{"formula": "Li5Ga11Sb6SiSe9S3", "sg": "P1", "xc": "HSE06", "computed minimum direct band gap [eV]": 1.92}
{"formula": "GeSiSb2As2", "sg": "P3m1", "xc": "HSE06", "computed minimum direct band gap [eV]": 0.49, "computed Eg^SOC [eV]": 0.00}
{"formula": "ZnWO4", "sg": "P2/c", "xc": "HSE06", "computed minimum direct band gap [eV]": 4.43, "computed Eg^SOC [eV]": 4.40}
{"formula": "SnAs (tin arsenide)", "sg": "C2/m", "xc": "HSE06", "computed minimum direct band gap [eV]": 0.53}